Simulation summary

Hg2O in P21/m was studied in rev-vdW-DF2, where its enthalpy of formation equals -0.20 eV/atom.
Within r2SCAN+rVV10, TlLaP2Se6 in P21/c is found to have a max. Brillouin FOM (n⁷p²/ρv) of 3237 10⁻⁹ m² s/kg, a dn_avg/dP of 65.08 10⁻³ per GPa, a highest photoelastic stress coefficient of 40.7 per TPa and a max. AOFM for longitudinal acoustic waves of 271.03 10⁻¹⁵ s³/kg.
Within r2SCAN+rVV10, Sb2SeI in P-3m1, trigonal is found to have an enthalpy of formation of -0.23 eV/atom.
LaCF in C2/m was studied in r2SCAN meta-GGA, where its enthalpy of formation equals -2.22 eV/atom.